Calculated properties

PET-OMAD-S (machine-learned potential) predicts that Ga$_{5}$In$_{2}$N$_{6}$Sb [R3m, #160] (remark: without LO-TO splitting) has a highest-frequency Γ mode without LO–TO splitting of 701 cm^-1. MACE-MPA-0 (machine-learned potential) gives K$_{2}$Mg$_{2}$O$_{7}$Si$_{2}$ [P$\bar{3}$1m, #162] a mean atomic volume of 11.8 Å³/atom. DFT (r2SCAN) gives Ba$_{2}$O$_{5}$Sc$_{2}$ [P4/mmm, #123] a formation energy of -3.43 eV per atom. DFT (PBEsol) predicts that CSnYZr [P$\bar{3}$m1, #164] has a mean atomic volume of 19.5 Å³/atom. r²SCAN+D3(BJ)-ATM gives Na2La2SeS3 [Cm] (remark: doubtful: it includes the strain energy of another functional's geometry) a formation energy of -2.16 eV per atom. BLYP predicts that NbPt [P4/mmm, #123] has a density of states within about 0.4 eV of the Fermi energy of 0.662 states/eV per atom. DFT (r2SCAN) predicts that Nb2Al [I4/mcm] has a density of states within about 0.2 eV of the Fermi energy of 0.625 states/eV per atom, a ħω_p (directional average) of 3.955 eV, a basal-plane Drude plasma energy ħω_p of 3.674 eV, an unscreened plasma frequency along c of 4.464 eV, a directionally averaged resistivity–mean free path product of 13.20 10⁻¹⁶ Ω m² and an in-plane ρ$_{0}$ × λ (⊥ c) of 15.34 10⁻¹⁶ Ω m². DFT (PBEsol) gives SSe$_{3}$Tl$_{3}$V [R3m, #160] a static k value of 23.7. DFT (PBEsol) predicts that Mg$_{5}$Se$_{2}$Te$_{3}$ [R3m, #160] has a hole effective mass (harmonic mean over directions) of 0.505 m0. hybrid DFT (HSE06) predicts that Mo$_{4}$S$_{3}$SeTe$_{4}$ [P3m1, #156] has a calculated band gap E$_{g}$ of 0.00 eV. DFT (PBEsol) gives Hf$_{2}$NZn [C2/m, #12] a density of states within about 0.4 eV of the Fermi energy of 0.416 states/eV per atom. DFT (r2SCAN) gives Mg3ZnS4 [I-42m] (on the lattice of Mg3ZnSe4) a calculated min. direct gap of 3.013 eV.